{"compound": "amorphous SiO2 with 2.1 OSiMe3 and 2.1 OH per nm²", "system": "etch step (*O)3Si(OH) + H2O(g) → (*O)2Si(OH)2 + *OH (H2O breaking the Si-O back bond), at the Si that starts bonded to O at 1.60, O at 1.61, O at 1.62 and O at 1.65 Å, whose 1.65 Å bond breaks, 1.45 nm² cell", "method": "r2SCAN+rVV10", "remark": "not checked against measurements; one patch of a glass that a learned potential made; one site of one small amorphous model", "pre-reaction adsorption energy (negative = favorable) [eV]": -0.59, "energy change on forming the product from the separated reactants [eV]": -0.13, "relative energy of the product at the best site found (separated reactants as zero) [eV]": -0.20}
{"compound": "LuSi", "space_group": "Cmcm", "system": "off-center O on the Si site", "method": "DFT-r2SCAN", "remark": "not checked against measurements", "ΔEf relative to the most stable O site (Lu-rich limit set by E_f = 0 for a native defect) [eV]": 0.00, "ΔEf relative to the most stable O site (Si-rich limit set by E_f = 0 for a native defect) [eV]": 2.50, "relative formation energy of O (most stable site = 0) at chemical potentials midway between the two limits [eV]": 0.72}
{"compound": "isolated system of one neutral magnesium atom and one neutral argon atom", "system": "lowest electronic state found, relative to the separate atoms", "method": "scalar-relativistic r2SCAN", "remark": "not checked against measurements", "pair potential V(r) at r = 0.4 Å [eV]": 1055.1, "pair potential V(r) at r = 0.45 Å [eV]": 784.9, "pair potential V(r) at r = 0.5 Å [eV]": 579.6, "pair potential V(r) at r = 0.6 Å [eV]": 332.4, "pair potential V(r) at r = 0.7 Å [eV]": 205.5, "pair potential V(r) at r = 0.8 Å [eV]": 135.7}
{"compound": "wurtzite AlN", "space_group": "P6_3mc", "system": "interstitial Fe atom, neutral, 2 unpaired electrons, 1e20 defects/cm³", "method": "r2SCAN + T-matrix and Boltzmann transport", "remark": "this method missed its lab check; leaves out scattering by the defect's spin or reorientation", "avg. phonon-defect scattering rate (ΔIFC only, f = 2 THz) [ns⁻¹]": 0.32, "avg. phonon-defect scattering rate (ΔIFC only, f = 3 THz) [ns⁻¹]": 1.9, "avg. phonon-defect scattering rate (ΔIFC only, f = 4 THz) [ns⁻¹]": 7.6, "avg. phonon-defect scattering rate (ΔIFC only, f = 6 THz) [ns⁻¹]": 69, "avg. phonon-defect scattering rate (ΔIFC only, f = 8 THz) [ns⁻¹]": 110, "avg. phonon-defect scattering rate (ΔIFC only, f = 12 THz) [ns⁻¹]": 120}
{"compound": "chlorine substituted for titanium at the coherent interface between C54-phase TiSi2(001) and oxygen-terminated alpha-quartz SiO2(0001)", "system": "one solute atom per 0.59 nm², matched at 1:1 surface cells, rotated by 0.1°, SiO2 strained by -2.9% and -3.4%, with a the shortest axis and c the longest", "method": "DFT-r2SCAN", "remark": "not checked against measurements; an idealized interface, with no sites tried inside the SiO2; may not be fully relaxed; the fracture surfaces are metastable; the host has moments that may be an artifact; the conductor would break within itself first; the bare oxygen-rich face may have a lower form", "surface segregation energy of a substitutional solute from bulk TiSi2 onto the TiSi2 fracture surface (< 0 when bound) [eV]": -7.05}
{"compound": "ordered Hf0.5Zr0.5O2", "space_group": "P-1", "system": "substitutional P impurity at the Zr site, an ordered alloy", "method": "r2SCAN with HSE06 band edges", "remark": "such peaks were too low in GaN; this method missed its lab check on levels", "peak emission energy Eem for hole capture at charge -1 (if radiative) [eV]": 1.56}
{"compound": "180° domain wall parallel to (11-20) in MgSe (wurtzite, P6_3mc)", "system": "the armchair inversion boundary", "method": "r2SCAN+rVV10", "remark": "this method missed its lab check", "excess length normal to the domain wall [pm]": 9}
{"compound": "amorphous gallium zinc oxide with an atomic Ga:Zn ratio of 1:1", "system": "Zn atom (bonded to 4 O at 1.91 to 2.00 Å), defect-free, quenched sample 1", "method": "LAK on r2SCAN geometries", "remark": "such values missed their lab check; a learned potential made the glass", "⁶⁷Zn NMR quadrupolar coupling parameter C_Q [MHz]": 6.5}
{"compound": "a-In–Ga–Zn–O with cation ratio In:Ga:Zn = 1:4:1", "system": "O atom (neighbours Ga at 1.83 Å (which has 4 O), Ga at 1.89 Å (4 O), Ga at 1.92 Å (4 O); 2.22 Å from the defect) at an O vacancy (charge +2; the missing O was bonded to 3 Ga; nearest metals Ga at 2.0 Å, Ga at 2.1 Å, Ga at 2.2 Å, Ga at 2.9 Å and Ga at 3.5 Å)", "method": "DFT-r2SCAN", "remark": "not checked against measurements; a learned potential made the glass; includes a lasting rearrangement of the glass; without the cell's charged background, about 0.2 eV higher per unit of positive charge; with the core hole its sign may differ", "initial-state contribution to the O 1s binding energy shift from the average over O atoms in the defect-free film [eV]": 0.79, "change in the atom's initial-state O 1s binding energy on introducing the defect [eV]": 1.20}
{"compound": "a-In–Ga–Zn–O with cation ratio In:Ga:Zn = 10:1:1", "system": "Zn atom (bonded to 5 O; 2.34 Å from the defect) at an O vacancy holding two H (charge +2; as one H on metal and a hydroxyl; the missing O was bonded to 2 In, 1 Ga and 1 Zn; nearest metals In at 2.1 Å, Zn at 2.2 Å, In at 2.2 Å, Ga at 2.4 Å and Ga at 3.7 Å)", "method": "LAK on r2SCAN geometries", "remark": "such values missed their lab check; a learned potential made the glass", "⁶⁷Zn NMR quadrupolar coupling parameter C_Q [MHz]": 10.9}
{"compound": "thermal ALD of Mo3Si on Si-terminated Mo3Si(110) from Mo((CH3)3CN)2(N(CH3)2)2, then SiH4", "system": "doses: 10 Pa for 2 s then 100 Pa for 10 s, with 5 s purges", "method": "a mean-field microkinetic model on optB88-vdW//rev-vdW-DF2 (worse than guessing on published processes)", "remark": "this model missed its lab check; growth from the precursor alone may be false; the model has no sink for the precursor's carbon, so any that stays limits growth; saturation is unsure, as dense layers rebuild the surface; no growth of Mo3Si, with solid Si3N4 favoured; that may be false, as this functional puts deposition too far uphill", "net GPC (Mo, 100 °C) [atoms/nm²]": 0.00, "net GPC (Si, 100 °C) [atoms/nm²]": 0.00, "net GPC (Mo, 200 °C) [atoms/nm²]": 0.00, "net GPC (Si, 200 °C) [atoms/nm²]": 0.00}
{"compound": "gas-phase dissociation InH2(iPr) → InH2 + iPr", "method": "PBE0-D3(BJ)//ωB97X-D3(BJ)", "remark": "not checked against measurements", "BDE(0 K) [eV]": 2.15}
{"compound": "gaseous LaH", "system": "name: lanthanum monohydride", "method": "ωB97M-V//ωB97X-D3(BJ)", "La 5d weight in the excess-electron MO of the relaxed anion [%]": 83, "La 6s weight in the excess-electron MO of the relaxed anion [%]": 9, "added-electron orbital character not attributable to occupied free-atom shells (geometry-optimized anion) [%]": 8, "root-mean-square (RMS) radius of the orbital occupied by the extra electron in the geometry-optimized anion [Å]": 2.0}
{"compound": "Si in place of Al at the 180° domain wall on (10-10) in wurtzite AlN", "system": "the zigzag inversion boundary IDB*, at +2% biaxial strain across the polar axis, charge +1, one defect per 93 Å² of wall", "method": "r2SCAN on r2SCAN+rVV10 geometries", "remark": "not checked against measurements; uncorrected for its images' field, which can attract the wall", "trapping energy of the defect at the domain wall, positive if attractive [eV]": 0.078, "magnitude of the defect energy difference between the two domains [eV]": 0.000}
{"compound": "O vacancy near the interface of HfO2 on SiO2 on Si(001)", "system": "0.1 Å into the amorphous HfO2 from interface 2, the first interface of SiO2 with HfO2, at a site bonded to 2 Hf + 1 Si, Fermi level at the VBM of Si, against O2 molecules", "method": "DFT-r2SCAN", "remark": "one site in one model; not converged with the cell's size; not checked against measurements", "formation energy of the defect with charge q = -1 [eV]": 6.89}
{"compound": "hydrogenated amorphous silicon, with 10% H (modelled as H12Si108)", "system": "one HF molecule, at one cell's bottleneck, in a ring of 16 Si atoms, centred 1.39 Å from the nearest atom of the undisturbed glass, closest contact H to H 1.22 Å, at the transition state", "method": "r2SCAN+rVV10", "remark": "a learned potential made the glass; for the intact gas, which may also react with the glass", "guest harm. vib. freq. (highest, glass fixed) [cm⁻¹]": 3110, "2nd highest harmonic vibrational wavenumber of the guest in the rigid glass [cm⁻¹]": 690, "ω_harm of the guest (3rd highest mode, fixed host) [cm⁻¹]": 560, "guest harm. vib. freq. (4th highest, glass fixed) [cm⁻¹]": 330, "guest harm. vib. freq. (5th highest, glass fixed) [cm⁻¹]": 180}
{"compound": "aqueous [TiOF4]²⁻", "system": "distorted square pyramidal, singlet", "method": "B3LYP-D4/C-PCM with no outer waters", "highest harmonic vibrational frequency [cm⁻¹]": 909}
{"compound": "bare Ru(0001)", "system": "reaction Ru(tmm)(CO)3 → C7H5O3Ru* + H* (by C-H scission; Ru(tmm)(CO)3 = tricarbonyl(trimethylenemethane)ruthenium) at a full inhibitor layer of HCOOH (bound by HCOOH → CHO2* + ½ H2; 7.6 per nm²), less one molecule per cell,, 1.57 nm² cell", "method": "r2SCAN+rVV10", "remark": "not checked against measurements; an unconfirmed saddle; the inhibitors move aside, over an unknown barrier", "ΔETS (vs. separated reactants) [eV]": 0.97, "reaction barrier from the adsorbed state [eV]": 1.80, "inhibitor-induced shift in transition-state energy (inhibited minus uninhibited surface, each at its best site) [eV]": 4.60}
{"compound": "the gas-phase dissociative ionization e⁻ + MoHCl3 → MoHCl2⁺ + Cl + 2 e⁻", "method": "B2GP-PLYP-D3(BJ)//ωB97X-D3(BJ)", "remark": "not checked against measurements", "thermodynamic energy threshold E_thr at 0 K [eV]": 12.63}
{"compound": "wurtzite-structure GaN with an overall cation-site Sc fraction of 41.7% and the dopants filling adjacent cation layers along c in turn", "system": "stress-free, Ga28Sc20N48 cell", "method": "DFT (LDA)", "remark": "not checked against measurements", "static dielectric tensor component ε11 = ε22 at constant strain (3 ∥ c)": 11.45, "c-axis static dielectric constant, strain-clamped": 12.56}
{"compound": "pristine (100) surface of TiN", "system": "tricarbonyl(2,3-dimethylbutadiene)ruthenium adsorbed on a full inhibitor layer of 3-hexyne (bound by hexyne → C6H9* + ½ H2; 2.8 per nm²), 1.78 nm² cell", "method": "transition-state theory on r2SCAN+rVV10", "remark": "not checked against measurements; its electronic state is in doubt; with estimated vibrations", "base-10 logarithm of the rate constant for desorption of the intact molecule in s⁻¹ at 150 °C": 11.7}
{"compound": "regular O atom near the interface of amorphous Al2O3 on ZnO(11-20)", "system": "2.3 Å into the amorphous Al2O3 from interface 2, total charge +1, reaction: O-H → H on another O, sought towards the channel's middle", "method": "HSE06 + transition-state theory with a kT/h prefactor", "remark": "one path at one site in one model; an end point may not be fully relaxed; not checked against measurements", "log₁₀ of the forward reaction rate (s⁻¹) including zero-point energy at 125 °C": 6.4, "log₁₀ of the forward reaction rate (s⁻¹) including zero-point energy at 400 °C": 9.3, "log10 k_−1 (k_−1 in s⁻¹, reverse step, ZPE-corrected) at 125 °C": 5.3, "log10 k_−1 (k_−1 in s⁻¹, reverse step, ZPE-corrected) at 400 °C": 8.7}
{"compound": "CNH(ads) on Si-terminated TiSi2(111), C54 phase", "method": "r2SCAN+rVV10//rev-vdW-DF2", "remark": "the same calculation in rev-vdW-DF2 missed its lab check; the surface itself rearranges", "formation energy E_f with respect to gaseous CH4, NH3 and H2 [eV]": 2.46}
{"compound": "isolated system of one neutral lithium atom and one neutral palladium atom", "system": "lowest electronic state found, relative to the separate atoms", "method": "scalar-relativistic r2SCAN", "remark": "not checked against measurements", "pair potential V(r) at r = 0.8 Å [eV]": 61.93, "pair potential V(r) at r = 0.9 Å [eV]": 37.56, "pair potential V(r) at r = 1 Å [eV]": 22.63, "pair potential V(r) at r = 1.1 Å [eV]": 13.54, "pair potential V(r) at r = 1.2 Å [eV]": 7.987, "pair potential V(r) at r = 1.3 Å [eV]": 4.548}
{"compound": "Mo(110), with half a layer of O in threefold hollows (2×1)", "system": "N atom (in NH2; bonded to 2 H, and to 2 Mo of the surface) of the adsorbed product of the step NH3 → NH2* + H* (NH3 dissociates at a bond to H), coverage 0.89 per nm²", "method": "r2SCAN+rVV10", "remark": "the product may have lower forms", "bonded N–H distance [Å]": 1.02, "minimum adsorbate–substrate bond length d(N–Mo) [Å]": 2.16, "N-Mo bond length to surface (max) [Å]": 2.17, "z − z(top heavy atom of the adsorbate-free surface) [Å]": 0.5}
{"compound": "pristine Si0.5Ge0.5(100) in the p(2×2) asymmetric-dimer configuration", "system": "recoil ejection of Si from the surface, kick along the outward normal to the Si atom, which has 2 Si-Ge and 1 Si-Si bonds to the surface and lies 0.90 Å below the highest atom, 1.22 nm² cell at 0 K", "method": "DFT-r2SCAN", "mean length of its Si-Ge bonds to the surface (before the kick) [Å]": 2.42, "length of its Si-Si bond to the surface (before the kick) [Å]": 2.34}
{"compound": "one Mn atom on a free-standing 1H-MoTe2 monolayer with a top-bottom Te vacancy pair at the closest possible separation", "method": "RPBE on r2SCAN+rVV10 geometries", "remark": "not checked against measurements; a trap on the path costs more to leave; assumes that the spin changes freely; leaving the opening costs more", "penetration barrier through the sheet from the landing site [eV]": 0.63}
{"compound": "the gas-phase dissociation NbFCl3 → NbFCl2 + Cl", "method": "PBE0-D3(BJ)//ωB97X-D3(BJ)", "remark": "not checked against measurements", "BDE(0 K) [eV]": 4.05}
{"compound": "oxygen interstitial (O_i) in a-In-Ga-Zn-O with In:Ga:Zn = 2:3:1", "system": "at a site where it rests at charge 0 as a peroxide ion, with O bonded to In at 2.12 Å, In at 2.19 Å, and O bonded to Ga at 2.00 Å, Ga at 2.03 Å", "method": "DFT-r2SCAN", "remark": "a learned potential made the glass; not checked against measurements, and a related check on crystals missed; one site in one model", "(0/-2) CTL above the VBM [eV]": 0.62}
{"compound": "F on O's site in amorphous InGaZnO4", "system": "at an O site originally bonded to Ga at 1.86 Å, Ga at 1.90 Å, Zn at 2.06 Å, In at 2.29 Å", "method": "DFT-HSE06", "remark": "a learned potential made the glass; not checked against measurements; one site in one model", "reaction energy for filling the oxygen vacancy with ½F2 (charge state 0 → +1, Fermi level at the CBM, negative if favorable) [eV]": -4.49, "reaction energy for filling the oxygen vacancy with ½F2 (charge state +2 → +1, Fermi level at the CBM, negative if favorable) [eV]": -4.09}
{"compound": "wurtzite GaN", "space_group": "P6_3mc", "system": "interstitial N, charge +1, spin 1, about Cs symmetry, nucleus: Ga with 4 N at 1.92 to 1.95 Å, 4.56 Å from the atom with the most spin, mean of 2 alike", "method": "DFT-HSE06", "remark": "the isotropic part lacks core polarization", "A_iso(⁶⁹Ga) [MHz]": 5.43, "b(⁶⁹Ga) (axial hf term, A∥ = a + 2b) [MHz]": 0.87}
{"compound": "TiCl4 precursor or reactant on a fluorinated α-Al2O3(0001) surface with 15.3 bridging fluorine atoms per nm²", "system": "coverage 0.73 per nm², intact", "method": "RPBE-D3//r2SCAN+rVV10", "remark": "not checked against measurements", "electronic adsorption energy ΔE_ads, exothermic negative [eV]": -0.37}